First-principles data

formula & case & method & remark & anisotropic ¹⁸⁷Re hyperfine constant b (A∥ = a + 2b) [MHz] \\
\hline
α-quartz silicon dioxide & Re-for-Si substitution, charge +1, spin 1, about C2 symmetry, nucleus: Re with 4 O at 1.82 to 1.83 Å, part of the defect and with the most spin & PBEsol on HSE06 geometries & transition-metal guests' couplings missed their lab check; the orbital term is left out, and may be large & -31.8 \\